Simulation summary

According to r²SCAN, BaInAl3 (F222) has a highest Gamma-point phonon wavenumber of the calculated cell of 340.9 1/cm.
According to SevenNet-0+D3(BJ) (machine-learned potential), MnTe (Cmc2$_{1}$) (+2.4% biaxial strain in the (100) plane) has a highest Gamma-point phonon wavenumber of the calculated cell of 182.5 1/cm.
According to GGA-PBEsol, 2H-Si$_{0.5}$Ge$_{0.5}$ has a highest Gamma-point phonon wavenumber of the calculated cell of 403.7 1/cm and a mixing enthalpy (reference states: Si and Ge, both in space group P63/mmc) of 15.35 meV/atom.
According to r²SCAN, Rb$_{3}$K$_{2}$AgO$_{2}$Te (P$\bar{4}$m2) has a highest Gamma-point phonon wavenumber of the calculated cell of 526.8 1/cm and an energy of mixing ΔE$_{mix}$ (reference states: Rb$_{5}$AgO$_{2}$Te and K$_{5}$AgO$_{2}$Te, both in space group P4/mmm) of 6.963 meV/atom.